First-principles data

With HSE12, we obtain for the (101) surface plane of Au₂ScY₂ (P4/mbm) (11.8 Å thin film) a calculated band gap of 0.00 eV.

With PET-OMAD-S+D3(BJ) (machine-learned potential), we obtain for a neutral Ga vacancy (site 5 of 5) in In3Ga5Se6S2 (P3m1) (48-atom cell, from the pure elements) a defect formation energy of 2.37 eV.

Calculations on the (100) surface plane of Cd₃Mg₂Se₂Te₃ (I4̄m2) (6.7 Å thin film) with WC yield an electron affinity of 3.79 eV.

Calculations on the (100) surface plane of O₅TaV (P4/n) (10.2 Å thin film) with WC (remark: doubtful: the cell's symmetry or starting geometry may have kept it from a lower structure) yield an electron affinity of 5.76 eV.

Calculations on Ca substituting for Ba (Ca_Ba) in Ruddlesden-Popper Ba₂O₄Zr (site fraction 1/10) with RS-DDH yield a calculated widest gap near the Fermi level of 5.342 eV and a calculated gap between filled and empty levels of 5.342 eV.

With r2SCAN+SOC, we obtain for a neutral Zr-on-Pt antisite defect (Zr_Pt) in GaPtZr (P6₃/mmc) (36-atom supercell) a density of states within about 0.4 eV of the Fermi level of 0.556 states/eV per atom.

Calculations on a neutral Pd vacancy (site 1 of 5) in ZrTiPd14 (P4/mmm) (32-atom cell, from the pure elements) with r²SCAN yield a defect formation energy of 1.37 eV.

Calculations on Mg substituting for Au (Mg_Au) in AuNaO₂ (Cmcm) (site fraction 1/8) with r²SCAN yield a net spin moment of the cell of 1 μB and a largest spin moment on one atom of 0.095 μB.